First-principles data

Q: What does HSE give for CrPSe4 (space group C2/m, no. 12)?
A: The calculated monolayer band gap is 1.38 eV.

Task: estimate the r²SCAN with HSE06 band edges result for P on S's site in NaErS2 (space group R-3m).
Answer: unpaired electron number in the q = +2 state 1, unpaired electron number in the q = 0 state 1 and unpaired electron number in the q = -1 state 0.00

Q: What does HSE give for sulfur substituting for chlorine in α-beryllium chloride (space group Ibam, no. 72)?
A: The (1+/0) charge transition level above the VBM is 1.53 eV, the (1+/0) charge transition level below the CBM is 6.32 eV, the (0/1−) charge transition level above the VBM is 3.57 eV and the (0/1−) charge transition level below the CBM is 4.28 eV.

Q: What does r²SCAN with HSE06 band edges give for magnesium on the zinc site in ZnMg3O4 (space group P-43m, no. 215) (in the growth that favours it most)?
A: The formation energy with the Fermi level at midgap is 0.26 eV.